Calculated properties

According to MACE-MPA-0 (machine-learned potential), Ti2Mn3Au (P6_3/mmc) has a volume per atom of 14.2 Å3/atom.